Calculated properties

[r2SCAN meta-GGA] B₃O₁₅P₃PbSr₂ (space group C2, No. 5) (remark: doubtful): hole conductivity effective mass (directional harmonic mean) = 1.673 m_0
[PET-MAD-S 1.6 (machine-learned potential)] GaLaNPt (space group P4/nmm, No. 129), neutral antisite Ga on the Pt sublattice, 32-atom cell, from the pure elements: formation enthalpy = 1.10 eV
[HSE06 hybrid DFT] Au₃Bi₂Na₂Rb (space group R3̄m, No. 166): computed maximum bandgap in the neighbourhood of the Fermi energy = 0.447 eV, computed electronic gap between occupied and empty levels = 0.447 eV
[OFR2] Au₂Pd₃Sn₂ (space group C2/m, No. 12), (001) surface plane, 13.1 Å film (remark: doubtful: it includes the strain energy of another functional's geometry): E_surf = 0.90 J m-2
[r2SCAN meta-GGA] P₂YZr (space group R3̄m, No. 166), (101̄0) surface plane, 5.5 Å film: mean NN distance = 2.606 Å, distance between the top and bottom atomic planes of the slab = 5.297 Å, shortest interatomic contact = 2.527 Å
[r2SCAN meta-GGA] Sn5BiSe6 (space group C2/m), (010) surface, 12.4 Å film: electronic density of states near the Fermi level (within about 0.2 eV) = 0.300 states/eV per atom
[mBEEF] Ag₇Al (space group P1̄, No. 2), neutral N interstitial, 24-atom cell: electronic density of states near the Fermi level (within about 0.4 eV) = 0.258 states/eV per atom
[r2SCAN meta-GGA] Hf₂NiSi₂ (space group P4/mbm, No. 127), neutral vacancy on the Ni sublattice, 30-atom cell: average outward movement of the atoms coordinating the defect site = -0.019 Å, maximum atomic displacement in the host lattice = 0.027 Å
[DFT-LDA] W2N3 (space group P63/mmc), S substituting for N (3-fold site), 1 in 24 (remark: doubtful: it includes the strain energy of another functional's geometry): substitution energy = -1.52 eV
[HSE06 hybrid DFT] Ni₂S₄Sn (space group Fd3̄m, No. 227): V/N = 18.0 Å³ per atom
[optB88-vdW] Co₂PdSi₂ (space group P4/mbm, No. 127): electronic density of states near the Fermi level (within about 0.4 eV) = 0.540 states/eV per atom
[HSE06 hybrid DFT] Co₂CuNb (space group Fm3̄m, No. 225), (110) surface plane, 4.1 Å film (remark: doubtful: it includes the strain energy of another functional's geometry): E_surf = 2.55 J m-2
[PBEsol+DMFT] C₈Si₇Ti (space group Cm, No. 8), neutral vacancy on the Si sublattice (site 2 of 7), 32-atom cell: highest long-lived on-site d-electron moment in the paramagnetic (PM) phase = 0.029 μB, highest instantaneous on-site magnetic moment of the d electrons = 1.440 μB
[DFT (PBEsol)] CoRh₂W (space group Ama2, No. 40), (010) surface plane, 9.2 Å film: electronic density of states near the Fermi level (within about 0.2 eV) = 1.113 states/eV per atom, spin polarization P close to the Fermi level = 6.84 %
[r2SCAN meta-GGA] Al₉CaIr₂ (space group P6/mmm, No. 191), Ir-site Cu, 16.7% Cu: a = 8.082 Å, lattice constant c = 3.943 Å, mean dopant-site bond length (CN = 9) = 2.523 Å, change in average atomic volume = -0.687 %
[r2SCAN meta-GGA] V15Co (space group Cmmm), neutral V vacancy (site 2 of 7), 32-atom cell: average outward movement of the atoms coordinating the defect site = -0.090 Å, maximum atomic displacement in the host lattice = 0.104 Å